Calculated properties

Mg2ZnO3 (space group P-3m1), Bi substituting for Mg (site 3 of 3), 1 in 16
functional: r2SCAN meta-GGA
lattice constant a: 3.041 Å
c-axis length: 14.85 Å
mean dopant–neighbour distance over the 6 closest atoms: 2.303 Å
ΔV_atom/V_atom: 5.068 %

AlInTe3 (space group R-3)
functional: DFT (PBEsol)
lattice constant a: 7.191 Å
c-axis length: 19.52 Å

SnGe5N8 (space group Pm)
functional: DFT (PBEsol)
lattice constant a: 8.105 Å
b-axis lattice constant: 3.138 Å
c-axis length: 8.202 Å

SrPbGeO4 (space group P212121), F substituting for O (site 1 of 4), 1 in 16
functional: DFT (PBE)
lattice constant a: 6.131 Å
b-axis lattice constant: 7.347 Å
c-axis length: 10.27 Å
avg. dopant–NN distance: 2.335 Å
ΔV_atom/V_atom: 1.568 %

BiSbSeTe2 (space group C2/m)
functional: PBE+D3(BJ)
lattice constant a: 19.84 Å
b-axis lattice constant: 4.241 Å
c-axis length: 7.356 Å
density: 7.190 g/cc
average nearest-neighbor distance: 2.996 Å
lattice parameter β (conventional cell): 97.07 °

LaAgAl3 (space group I4mm), Sn substituting for Al (5-fold site), 1 in 27
functional: r2SCAN meta-GGA
lattice constant a: 4.377 Å
c-axis length: 11.09 Å
mean dopant–neighbour distance over the 5 closest atoms: 2.794 Å
ΔV_atom/V_atom: 0.809 %

WTaS2Se2 (space group P3m1), arsenic-on-sulfur substitution (next to 3 W), 12.5% As doping, -2.4% biaxial strain in the (0001) plane
functional: PBE+D3(BJ)
lattice constant a: 3.211 Å
c-axis length: 12.35 Å
mean dopant–neighbour distance over the 3 closest atoms: 2.539 Å
ΔV_atom/V_atom: -0.692 %

SnGe4SeTe4 (space group R3m)
functional: r2SCAN meta-GGA
lattice constant a: 4.194 Å
c-axis length: 55.31 Å
density: 5.905 g/cc
average nearest-neighbor distance: 2.816 Å
minimum nearest-neighbour distance: 2.809 Å

VTiSi4 (space group F222)
functional: DFT (PBEsol)
lattice constant a: 4.664 Å
b-axis lattice constant: 8.059 Å
c-axis length: 8.408 Å
density: 4.437 g/cc
average nearest-neighbor distance: 2.488 Å
average nearest-neighbor distance around V (CN = 10): 2.617 Å

α-beryllium bromide, boron-on-beryllium substitution, 10% B-doped
functional: PBE+D3(BJ)
lattice constant a: 5.516 Å
b-axis lattice constant: 10.46 Å
c-axis length: 5.532 Å
ΔV_atom/V_atom: 0.571 %

In4P2AsSb (space group P-4m2), under -0.75% of biaxial strain in the (001) plane
functional: DFT (PBEsol)
lattice constant a: 4.276 Å
c-axis length: 12.29 Å

hafnia (HfO2) (space group P42/nmc), lanthanum-on-hafnium substitution, 1/8 substitution
functional: DFT (PBEsol)
lattice constant a: 3.633 Å
c-axis length: 5.271 Å
mean dopant–neighbour distance over the 4 closest atoms: 2.411 Å
ΔV_atom/V_atom: 7.458 %

AlGaO3 (space group R3c)
functional: DFT (PBE)
lattice constant a: 4.937 Å
c-axis length: 13.34 Å

Ti3ZrSi8 (space group Cm)
functional: DFT (PBEsol)
lattice constant a: 7.122 Å
b-axis lattice constant: 7.174 Å
c-axis length: 7.073 Å

PTO (PbTiO3) (space group Amm2)
functional: DFT (PBE)
lattice constant a: 3.907 Å
b-axis lattice constant: 5.699 Å
c-axis length: 5.868 Å
density: 7.703 g/cc
average nearest-neighbor distance: 1.981 Å
average nearest-neighbor distance around Ti (CN = 6): 2.033 Å
measured: PbTiO3 (P4mm): density = 7.9 g/cm³ (single crystal)

Sc3GaAl2N6 (space group P1), In substituting for Al (site 1 of 2), 1 in 4
functional: DFT (PBEsol)
lattice constant a: 3.364 Å
b-axis lattice constant: 5.073 Å
c-axis length: 9.046 Å
mean dopant–neighbour distance over the 4 closest atoms: 2.134 Å
ΔV_atom/V_atom: 3.797 %

Ni3AgZn4 (space group Cmmm)
functional: DFT (PBEsol)
lattice constant a: 6.101 Å
b-axis lattice constant: 11.98 Å
c-axis length: 2.715 Å
density: 9.128 g/cc
average nearest-neighbor distance: 2.510 Å
minimum nearest-neighbour distance: 2.479 Å

Ta3Nb3Ga4 (space group Amm2), Sn substituting for Ga (site 1 of 3), 25% Sn
functional: DFT (PBE)
lattice constant a: 3.572 Å
b-axis lattice constant: 9.954 Å
c-axis length: 9.919 Å
mean dopant–neighbour distance over the 9 closest atoms: 2.815 Å
ΔV_atom/V_atom: 4.619 %

ZnCd5P2As2 (space group Cmmm)
functional: DFT (PBEsol)
lattice constant a: 8.256 Å
b-axis lattice constant: 8.328 Å
c-axis length: 6.730 Å
density: 6.024 g/cc
average nearest-neighbor distance: 2.516 Å
average nearest-neighbor distance around As (CN = 6): 2.773 Å

C15b SnCu4Mg, lithium-on-magnesium substitution, 1/4 substitution
functional: DFT (PBE)
lattice constant a: 7.073 Å
mean dopant–neighbour distance over the 16 closest atoms: 2.951 Å
ΔV_atom/V_atom: -0.662 %

NbTaN2 (space group P-3m1), +1.2% biaxial strain in the (0001) plane
functional: DFT (PBE)
lattice constant a: 3.011 Å
c-axis length: 11.14 Å

Ge3Si3N8 (space group P3)
functional: DFT (PBEsol)
lattice constant a: 8.019 Å
c-axis length: 5.822 Å

bcc Fe (space group Im-3m)
functional: DFT (PBEsol)
lattice constant a: 2.800 Å
density: 8.453 g/cc
average nearest-neighbor distance: 2.424 Å
minimum nearest-neighbour distance: 2.424 Å
measured: a = 2.866 Å (α, cI2, 298 K), density = 7.86 g/cm³ (bc cubic, 293 K)

Zn3CdMg2O6 (space group Cm), gallium-on-zinc substitution (site 3 of 3), 11.1% Ga-doped
functional: DFT (PBEsol)
lattice constant a: 12.05 Å
b-axis lattice constant: 3.304 Å
c-axis length: 7.830 Å
mean dopant–neighbour distance over the 4 closest atoms: 1.887 Å
ΔV_atom/V_atom: 0.505 %

Ru3Ta (space group Pm-3m)
functional: r2SCAN meta-GGA
lattice constant a: 3.877 Å
density: 13.79 g/cc
average nearest-neighbor distance: 2.742 Å
minimum nearest-neighbour distance: 2.742 Å

ScGe2SbTe5 (space group P3m1), arsenic-on-tellurium substitution (next to 3 Ge and 3 Sc), 1/20 substitution
functional: rev-vdW-DF2
lattice constant a: 4.188 Å
c-axis length: 17.01 Å
mean dopant–neighbour distance over the 6 closest atoms: 2.827 Å
ΔV_atom/V_atom: -1.484 %

Al2GaIn3Sb6 (space group P-4m2), germanium-on-indium substitution (site 1 of 2), 1/6 substitution
functional: DFT (PBE)
lattice constant a: 4.544 Å
c-axis length: 19.19 Å
mean dopant–neighbour distance over the 4 closest atoms: 2.761 Å
ΔV_atom/V_atom: -0.594 %

InY2N3 (space group I4/mmm), tin-on-indium substitution, 1/5 substitution
functional: DFT (PBEsol)
lattice constant a: 3.409 Å
c-axis length: 14.32 Å
mean dopant–neighbour distance over the 6 closest atoms: 2.351 Å
ΔV_atom/V_atom: 0.486 %

MoHfO5 (space group Pmn21)
functional: DFT (PBEsol)
lattice constant a: 3.829 Å
b-axis lattice constant: 3.931 Å
c-axis length: 13.15 Å
density: 5.947 g/cc
average nearest-neighbor distance: 1.878 Å
minimum nearest-neighbour distance: 1.725 Å

zinc(II) oxide (ZnO) (space group I4/mmm), iron-on-zinc substitution, 25% Fe doping, -0.8% biaxial strain in the (001) plane
functional: DFT (PBEsol)
lattice constant a: 2.998 Å
c-axis length: 4.357 Å
mean dopant–neighbour distance over the 6 closest atoms: 2.147 Å
ΔV_atom/V_atom: 0.968 %

Sn2PtS6 (space group P-3m1)
functional: PBE+D3(BJ)
lattice constant a: 3.631 Å
c-axis length: 16.42 Å

Ti5TaC4Si2 (space group P3m1), gallium-on-silicon substitution (12-fold site), 25% Ga-doped
functional: r2SCAN meta-GGA
lattice constant a: 3.082 Å
c-axis length: 17.88 Å
mean dopant–neighbour distance over the 12 closest atoms: 2.950 Å
ΔV_atom/V_atom: 0.997 %